First-principles data

Formula, Space group, System, Functional, Remark, Result
K2Ga2GeO6, "C2/m, No. 12", pressurized to 9 GPa, HSE06, -, calculated bandgap energy 5.7 eV
SrHfO3, "Cmcm, No. 63", lattice fixed to that of SrPtO3, MACE-MPA-0 (machine-learned potential), without LO-TO splitting, highest-frequency Γ mode without LO–TO splitting 817 cm^-1
Mg3HgTe4, P-43m, -, HSE06, -, formation energy -0.8 eV/atom
CdSnF6, "P312, No. 149", lattice fixed to that of MgSnF6, QSGW, -, "calculated direct gap E_g,dir 9.793 eV"